| Crystal | Case | Theory | Remark | Minimum Cu–Cu bond length [Å] | Length of the longest copper–copper bond [Å] | Substrate–adsorbate bond distance d(Cu–C) [Å] |
|---|---|---|---|---|---|---|
| bare Cu(111) | surface Cu atom (bonded to 9 Cu, and to C of the adsorbate; level with the adsorbate-free surface's top heavy atom; one of 3 alike) beside the adsorbed product of the step NMe2* → NMe* + CH3* (earlier: NMe2 is adsorbed alone), coverage 1.14 per nm² | r2SCAN+rVV10 | the product may have lower forms | 2.48 | 2.55 | 2.22 |